Calculated properties

| crystal | space group | system | functional | remark | result |
|---|---|---|---|---|---|
| TiCoSi | P-62m | hafnium on the titanium site, substituted fraction x = 1/9 | r²SCAN | doubtful: the average over energy may be far from the value at the Fermi level itself, and can even change the other way | density of states within about 0.4 eV of the Fermi level 0.621 states/eV per atom |
| Ca3Pd2Au | Cmmm | - | MS-B86bl | - | density of states within about 0.2 eV of the Fermi level 0.298 states/eV per atom |